Computed values

Ti8CoRhAl6 [#1] / r2SCAN (remark: doubtful: it includes the strain energy of another functional's geometry) / formation energy: -0.33 eV/atom